TiVMoIr (space group F-43m) by r²SCAN => mean Ti Bader volume 8.9 Å3, mean V Bader volume 9.8 Å3, mean Mo Bader volume 16.8 Å3, mean Ir Bader volume 22.1 Å3
La2Pt3Sn5 (space group Cmc21) by r²SCAN => mean La Bader volume 21.8 Å3, mean Pt Bader volume 25.5 Å3, mean Sn Bader volume 22.1 Å3
YMg16Al12 (space group No. 217) by r²SCAN => mean Y Bader volume 17.0 Å3, mean Mg Bader volume 8.3 Å3, mean Al Bader volume 35.4 Å3
TlH2I4 (space group P1) by r2SCAN+rVV10 => mean Tl Bader volume 29.4 Å3, mean H Bader volume 7.9 Å3, mean I Bader volume 50.0 Å3
Ti6ZnBi (space group No. 187) by r²SCAN => mean Ti Bader volume 15.1 Å3, mean Zn Bader volume 21.2 Å3, mean Bi Bader volume 29.5 Å3
Pd3Si (space group No. 82) by r²SCAN => mean Pd Bader volume 15.7 Å3, mean Si Bader volume 10.0 Å3
C4H8N12O6 (space group P21/c) by r2SCAN+rVV10 => mean C Bader volume 6.4 Å3, mean H Bader volume 2.8 Å3, mean O Bader volume 15.2 Å3, mean N Bader volume 11.6 Å3
CaMn4P12 (space group No. 204) by r²SCAN => mean Ca Bader volume 12.4 Å3, mean Mn Bader volume 10.3 Å3, mean P Bader volume 16.6 Å3
La2RhSn2 (space group No. 12) by r²SCAN => mean La Bader volume 24.7 Å3, mean Rh Bader volume 25.9 Å3, mean Sn Bader volume 33.2 Å3
SrNiPdAs2 (space group P4/nmm) by r²SCAN => mean Sr Bader volume 17.8 Å3, mean Ni Bader volume 14.5 Å3, mean Pd Bader volume 19.9 Å3, mean As Bader volume 20.9 Å3
cubic SrSi2 by r²SCAN => mean Sr Bader volume 19.7 Å3, mean Si Bader volume 25.2 Å3
Zr5NbRh4 (space group P4/mmm) by r²SCAN => mean Zr Bader volume 14.3 Å3, mean Nb Bader volume 21.9 Å3, mean Rh Bader volume 22.0 Å3